{"compound": "H_i defect in amorphous In-Ga-Zn oxide, cation ratio In:Ga:Zn = 5:1:6", "system": "Fermi level at the conduction band minimum, against ½H2", "method": "r²SCAN", "remark": "a learned potential made the glass; not checked against measurements; some of its traps are shallow in r2SCAN, and may ionise in a larger cell", "formation energy spread (1σ) over sites at charge -1 [eV]": 0.42}
{"compound": "V_O defect in amorphous Ga-Zn oxide, Ga/Zn = 5/1", "system": "Fermi level at the conduction band minimum, against ½O2", "method": "HSE06 (relaxed in HSE06)", "remark": "a learned potential made the glass; not checked against measurements", "formation energy spread (1σ) over sites at charge +2 [eV]": 0.50, "formation energy spread (1σ) over sites at charge 0 [eV]": 0.38}
{"compound": "an O vacancy in amorphous InGaZnO4 of low density (5.53 g/cm³)", "system": "Fermi level at the conduction band minimum, against ½O2", "method": "HSE06 (relaxed in HSE06)", "remark": "a learned potential made the glass; not checked against measurements", "formation energy spread (1σ) over sites at charge +2 [eV]": 0.62}
{"compound": "one Cl atom replacing one O atom in amorphous In-Zn oxide (In:Zn atomic ratio 5:1)", "system": "Fermi level at the conduction band minimum, against ½Cl2 and ½O2", "method": "HISS", "remark": "a learned potential made the glass; not checked against measurements; some sites trap no further electrons", "formation energy spread (1σ) over sites at charge +1 [eV]": 0.32}
{"compound": "vacant O site in amorphous In–Ga–Zn oxide (In:Ga:Zn = 5:1:3)", "system": "Fermi level at the conduction band minimum, against ½O2", "method": "HISS", "remark": "a learned potential made the glass; not checked against measurements", "formation energy spread (1σ) over sites at charge +2 [eV]": 0.59}
{"compound": "H_i defect in amorphous In-Ga-Zn oxide, cation ratio In:Ga:Zn = 4:2:3", "system": "Fermi level at the conduction band minimum, against ½H2", "method": "HISS", "remark": "a learned potential made the glass; not checked against measurements; some of its traps are shallow in r2SCAN, and may ionise in a larger cell", "formation energy spread (1σ) over sites at charge -1 [eV]": 0.50}
{"compound": "one Cl atom replacing one O atom in amorphous In-Ga oxide (In:Ga atomic ratio 3:1)", "system": "Fermi level at the conduction band minimum, against ½Cl2 and ½O2", "method": "DD-PBE0", "remark": "a learned potential made the glass; not checked against measurements; the sites that gave a value needn't be typical; some sites trap no further electrons; some of its traps are shallow in r2SCAN, and may ionise in a larger cell", "formation energy spread (1σ) over sites at charge -1 [eV]": 0.88}
{"compound": "interstitial O in amorphous In-Ga-Zn oxide (In:Ga:Zn = 4:1:1)", "system": "Fermi level at the conduction band minimum, against ½O2", "method": "HISS", "remark": "a learned potential made the glass; not checked against measurements, and a related check on crystals missed", "formation energy spread (1σ) over sites at charge 0 [eV]": 0.29, "formation energy spread (1σ) over sites at charge -2 [eV]": 0.46}
{"compound": "a-In-Zn-O (In:Zn = 1:5) containing an O_i defect", "system": "Fermi level at the conduction band minimum, against ½O2", "method": "DD-PBE0", "remark": "a learned potential made the glass; not checked against measurements, and a related check on crystals missed", "formation energy spread (1σ) over sites at charge 0 [eV]": 0.21, "formation energy spread (1σ) over sites at charge -2 [eV]": 0.47}
{"compound": "F_i defect in amorphous In-Ga-Zn oxide, cation ratio In:Ga:Zn = 1:3:2", "system": "Fermi level at the conduction band minimum, against ½F2", "method": "HISS", "remark": "a learned potential made the glass; not checked against measurements", "formation energy spread (1σ) over sites at charge -1 [eV]": 0.22}
{"compound": "N on O's site in amorphous In-Zn oxide (In:Zn = 1:1)", "system": "Fermi level at the conduction band minimum, against ½N2 and ½O2", "method": "DD-PBE0", "remark": "a learned potential made the glass; not checked against measurements, and a related check on crystals missed", "formation energy spread (1σ) over sites at charge +1 [eV]": 0.42, "formation energy spread (1σ) over sites at charge -1 [eV]": 0.17}
{"compound": "an O vacancy in amorphous In-Ga-Zn oxide (In:Ga:Zn = 10:1:1)", "system": "Fermi level at the conduction band minimum, against ½O2", "method": "DD-PBE0", "remark": "a learned potential made the glass; not checked against measurements", "formation energy spread (1σ) over sites at charge +2 [eV]": 0.65}